First-principles data

TiSi2 (space group Fddd), Cr migration by the interstitial mechanism, axes a < b < c
functional: r2SCAN
Bader charge of Cr (in the lowest state): -0.34 e
magnetic moment of Cr (in the lowest state): 0 μB
relaxation volume (in the lowest state): 16.6 Å³
shortest Cr-Si distance (in the lowest state): 2.10 Å
shortest Cr-Ti distance (in the lowest state): 2.46 Å